G₀W₀@r²SCAN predicts that Li3Ga3Ge [P-4m2] has a G0W0 quasiparticle lifetime of electrons 2 eV above the Fermi level of 12.5 fs, a G0W0 electron inelastic scattering length at 2 eV of 9.3 nm, a G0W0 electron inelastic scattering length at 5 eV of 2.5 nm, a quasihole lifetime at 2 eV from one-shot GW of 19.0 fs and a G0W0 hole inelastic mean free path at 2 eV of 13.6 nm.